First-principles data

Crystal; Space group; Functional; Cell volume per atom [Å³/atom]
Cu11Ge3NiSb; P2_1/m, No. 11; HSE06; 13.1